Calculated properties

Calculations on Ni3Ge in P63/mmc with PBEsol yield a lowest zone-center optical phonon frequency (negative if imaginary) of 51.09 1/cm.